- delta-Y2S3 [P21/m]: HSE06 calculated band gap 2.38 eV [experiment: band gap 2.58 eV (monoclinic)]